DFT results

We ran r2SCAN on copper magnesium tin selenide (Pmn2_1, No. 31) and found that its occupation n_3d per Cu atom is 9.8, its VBM-referenced center of mass of the occupied Cu 3d partial DOS is -1.76 eV, its occupation n_5s per Sn atom is 1.3, its VBM-referenced center of mass of the occupied Sn 5s partial DOS is -8.62 eV, its occupation n_5p per Sn atom is 2.0 and its occupation n_4p per Se atom is 4.9.
We ran r2SCAN on Ca3AuIn3Si2 (P-62m, No. 189) and found that its occupation n_5d per Au atom is 9.6, its gold 5d band centre (filled states only, Fermi level at zero) is -5.22 eV, its occupation n_5s per In atom is 1.2, its indium 5s band centre (filled states only, Fermi level at zero) is -6.11 eV, its occupation n_5p per In atom is 2.5 and its indium 5p band centre (filled states only, Fermi level at zero) is -3.34 eV.
When C7H9BrCuN (C2/c, No. 15) is calculated with r2SCAN+rVV10, the occupation n_2p per N atom is 3.4, the VBM-referenced center of mass of the occupied N 2p partial DOS is -6.03 eV, the occupation n_1s per H atom is 0.6, the VBM-referenced center of mass of the occupied H 1s partial DOS is -6.63 eV, the occupation n_3d per Cu atom is 9.8 and the VBM-referenced center of mass of the occupied Cu 3d partial DOS is -1.05 eV.
When La2MgRuC (P4/mmm) is calculated with r2SCAN, the occupation n_5d per La atom is 2.4, the lanthanum 5d band centre (filled states only, Fermi level at zero) is -1.74 eV, the occupation n_4f per La atom is 0.2, the lanthanum 4f band centre (filled states only, Fermi level at zero) is -1.44 eV, the occupation n_4d per Ru atom is 7.1 and the ruthenium 4d band centre (filled states only, Fermi level at zero) is -2.16 eV.
We ran r2SCAN on barium titanium oxide (C2/c, No. 15) and found that its occupation n_5p per Ba atom is 5.9, its VBM-referenced center of mass of the occupied Ba 5p partial DOS is -10.52 eV, its occupation n_3d per Ti atom is 2.0, its VBM-referenced center of mass of the occupied Ti 3d partial DOS is -2.59 eV, its occupation n_2p per O atom is 5.1 and its VBM-referenced center of mass of the occupied O 2p partial DOS is -1.82 eV.
We ran r2SCAN on Sc4Ru2PdCu (R-3m, No. 166) and found that its occupation n_3d per Cu atom is 9.7 and its copper 3d band centre (filled states only, Fermi level at zero) is -3.44 eV.
We ran r2SCAN+rVV10 on NiTiTe2 (Pmna, No. 53) and found that its occupation n_3d per Ni atom is 8.9, its nickel 3d band centre (filled states only, Fermi level at zero) is -2.10 eV, its occupation n_3d per Ti atom is 2.9, its titanium 3d band centre (filled states only, Fermi level at zero) is -2.16 eV, its occupation n_5s per Te atom is 1.8 and its tellurium 5s band centre (filled states only, Fermi level at zero) is -11.67 eV.
When Hf6ZnSn2 (P-62m) is calculated with r2SCAN, the occupation n_5d per Hf atom is 3.1, the hafnium 5d band centre (filled states only, Fermi level at zero) is -1.51 eV, the occupation n_3d per Zn atom is 9.9, the zinc 3d band centre (filled states only, Fermi level at zero) is -7.33 eV, the occupation n_5s per Sn atom is 1.3 and the tin 5s band centre (filled states only, Fermi level at zero) is -8.00 eV.